r²SCAN+U run on monoclinic AlCrW2O8 (aluminum chromium tungsten oxide) (Cm) finished: ρ = 7.68 g/cm³, formation energy ΔE_cp relative to the most competing phases = 6 meV/atom
r²SCAN run on hexagonal PuVSi3 (plutonium vanadium silicide) (P6_3/mmc) finished: ρ = 7.61 g/cm³, formation energy ΔE_cp relative to the most competing phases = 10 meV/atom, E_coh = 4.96 eV/atom, total density of states (TDOS) at E_F = 0.36 per eV per atom
r²SCAN+rVV10 run on CuNbTe2 (P21/m) finished: ρ = 7.67 g/cm³, formation energy ΔE_cp relative to the most competing phases = 4 meV/atom, E_coh = 4.38 eV/atom, total density of states (TDOS) at E_F = 0.33 per eV per atom
r²SCAN+rVV10 run on HfNb2Mo (Immm) finished: ρ = 10.57 g/cm³, formation energy ΔE_cp relative to the most competing phases = 19 meV/atom, E_coh = 6.61 eV/atom, total density of states (TDOS) at E_F = 1.01 per eV per atom
r²SCAN+rVV10 run on Pb(HCO2)2 (P212121) finished: ρ = 4.81 g/cm³, formation energy ΔE_cp relative to the most competing phases = 133 meV/atom, E_coh = 4.92 eV/atom
r²SCAN run on orthorhombic HfS2 (hafnium sulfide) (Pnma) finished: ρ = 7.51 g/cm³, formation energy ΔE_cp relative to the most competing phases = 237 meV/atom, E_coh = 5.66 eV/atom; vs measured: HfS2 (P-3m1): density 6.18 g/cm³ (pycnometry)
r²SCAN+rVV10 run on tetragonal Li2HgSnTe4 (lithium mercury tin telluride) (I-42m) finished: ρ = 5.43 g/cm³, formation energy ΔE_cp relative to the most competing phases = 7 meV/atom, E_coh = 2.73 eV/atom
r²SCAN+rVV10 run on trigonal Ga2Mg2S3Te2 (P-3m1) finished: ρ = 4.16 g/cm³, formation energy ΔE_cp relative to the most competing phases = 22 meV/atom, E_coh = 3.69 eV/atom
r²SCAN run on cubic Nb3Co2Si (niobium cobalt silicide) (Fd-3m) finished: ρ = 8.16 g/cm³, formation energy ΔE_cp relative to the most competing phases = 64 meV/atom, E_coh = 5.91 eV/atom, total density of states (TDOS) at E_F = 0.75 per eV per atom
r²SCAN run on orthorhombic VCo intermetallic (Cmmm), spin-restricted finished: ρ = 7.97 g/cm³, E_coh = 4.71 eV/atom, total density of states (TDOS) at E_F = 1.226 per eV per atom
r²SCAN run on CsY(SeO3)2 (Pa-3) finished: ρ = 4.55 g/cm³, formation energy ΔE_cp relative to the most competing phases = -30 meV/atom, E_coh = 4.62 eV/atom
r²SCAN run on KU2P3O14 (Pbcn) finished: ρ = 4.41 g/cm³, formation energy ΔE_cp relative to the most competing phases = -36 meV/atom, E_coh = 5.87 eV/atom
r²SCAN run on tetragonal Sr5Ge3 (strontium germanide) (I4/mcm) finished: ρ = 4.15 g/cm³, formation energy ΔE_cp relative to the most competing phases = 7 meV/atom, E_coh = 3.24 eV/atom, total density of states (TDOS) at E_F = 0.25 per eV per atom
r²SCAN+U run on tetragonal Cs2NiO2 (cesium nickel oxide) (I4/mmm) finished: ρ = 4.50 g/cm³, formation energy ΔE_cp relative to the most competing phases = -33 meV/atom
r²SCAN+rVV10 run on SrSn3Te4 (Pm) finished: ρ = 5.90 g/cm³, formation energy ΔE_cp relative to the most competing phases = 27 meV/atom, E_coh = 3.49 eV/atom
r²SCAN run on Y6IrS5 (C2/m) finished: ρ = 5.57 g/cm³, formation energy ΔE_cp relative to the most competing phases = -21 meV/atom, E_coh = 5.93 eV/atom, total density of states (TDOS) at E_F = 0.60 per eV per atom
r²SCAN run on tetragonal FeAl intermetallic (P4/mmm) finished: ρ = 5.46 g/cm³, formation energy ΔE_cp relative to the most competing phases = 47 meV/atom, E_coh = 4.33 eV/atom, total density of states (TDOS) at E_F = 0.50 per eV per atom; vs measured: FeAl (Pm-3m): density 5.56 g/cm³
r²SCAN run on monoclinic MnPt2Se6 (manganese platinum selenide) (C2/m) finished: ρ = 7.18 g/cm³, formation energy ΔE_cp relative to the most competing phases = 14 meV/atom, E_coh = 3.82 eV/atom
r²SCAN run on hexagonal As2CaO6 (P6_3/mcm) finished: ρ = 4.57 g/cm³, formation energy ΔE_cp relative to the most competing phases = 6 meV/atom, E_coh = 4.69 eV/atom
r²SCAN run on SrP3 (C2/m) finished: ρ = 3.34 g/cm³, formation energy ΔE_cp relative to the most competing phases = -34 meV/atom, E_coh = 3.77 eV/atom
r²SCAN run on tetragonal LaScSi (lanthanum scandium silicide) (I4/mmm) finished: ρ = 4.57 g/cm³, formation energy ΔE_cp relative to the most competing phases = -28 meV/atom, E_coh = 4.91 eV/atom, total density of states (TDOS) at E_F = 0.55 per eV per atom
HSE06 run on rhombohedral Li3TmS3 (lithium thulium sulfide) (R-3) finished: ρ = 3.62 g/cm³, formation energy ΔE_cp relative to the most competing phases = 21 meV/atom
r²SCAN+rVV10 run on Cu2ZnSiSe2S2 (C2) finished: ρ = 4.79 g/cm³, formation energy ΔE_cp relative to the most competing phases = 10 meV/atom, E_coh = 3.86 eV/atom
r²SCAN+rVV10 run on hexagonal Hf9Mo4B (hafnium molybdenum boride) (P6_3/mmc) finished: ρ = 12.53 g/cm³, formation energy ΔE_cp relative to the most competing phases = -5 meV/atom, E_coh = 6.66 eV/atom, total density of states (TDOS) at E_F = 0.57 per eV per atom